Calculated properties

According to PBE, Ba₂Mn₃As₂O₂ (space group I4/mmm, no. 139) (remark: not the ground state) has a spin polarization around the Fermi energy of -28.95 % and a largest on-site spin moment of 3.386 μB.

At the PET-MAD-S 1.6+D3(BJ) (machine-learned potential) level, SnSi₄C₅ (space group R3m, no. 160) (+1.5% shear strain between [1-100] and [0001]) shows an E(ε) − E(0) of 0.918 meV atom⁻¹ and a shearing stress of 1.787 GPa.